Computed values

[LAK] TaNbN2 [Cm] (remark: doubtful: it includes the strain energy of another functional's geometry): total energy minus that of the Imm2 configuration in which 58% of pairs are unlike = -3.938 meV/atom